Compound & System & Functional & N(E) within ~0.2 eV of EF [states/eV per atom] \\
\hline
Ni2AgSi & (110) film, about 8 Å thick (on the ordered crystal's own axes), with Au for the outermost Ag & SOGGA & 0.503 \\